Computed values

compound  space group  functional  remark  result
tetragonal Cl2FRb  No. 123  WC  -  C11 31.75 GPa; C12 13.90 GPa; C13 6.33 GPa; C33 101.8 GPa; C44 0.04 GPa
cubic Ag3KSe4Zr  No. 215  MACE-MPA-0+D3(BJ) (machine-learned potential)  -  C11 49.42 GPa; C12 29.54 GPa; C44 -6.63 GPa
rhombohedral Cs2O8Se2Sr  No. 166  MACE-MPA-0 (machine-learned potential)  -  C11 25.36 GPa; C12 42.43 GPa; C13 12.55 GPa; C33 27.36 GPa; C44 8.13 GPa; maximum phonon frequency at Γ (simulation cell) 839.0 cm⁻¹
Ga2Sn2Bi  P4/mbm  PET-OMAD-S (machine-learned potential)  -  C11 49.68 GPa; C12 57.46 GPa; C13 38.64 GPa; C33 76.11 GPa; C44 8.74 GPa
hexagonal CuInLu  No. 189  PBEsol  doubtful: the cell is unstable against strain in DFT  C11 144.6 GPa; C12 36.34 GPa; C13 99.84 GPa; C33 63.52 GPa; C44 74.41 GPa
HfAu5Zn4  P4/mmm  SevenNet-l3i5 (machine-learned potential)  -  C11 120.0 GPa; C12 123.7 GPa; C13 120.8 GPa; C33 130.4 GPa; C44 8.04 GPa
AgSnSb  F-43m  MACE-MPA-0 (machine-learned potential)  -  C11 68.30 GPa; C12 44.43 GPa; C44 0.30 GPa
tetragonal AgAl2Co  No. 119  PET-OMat-S (machine-learned potential)  doubtful: the cell is unstable against strain in DFT  C11 157.4 GPa; C12 180.0 GPa; C13 77.52 GPa; C33 219.6 GPa; C44 50.97 GPa
SnCdHg2Se4  I-42m  PET-MAD-S 1.6 (machine-learned potential)  -  C11 53.10 GPa; C12 42.61 GPa; C13 41.14 GPa; C33 47.91 GPa; C44 -3.55 GPa; maximum phonon frequency at Γ (simulation cell) 171.0 cm⁻¹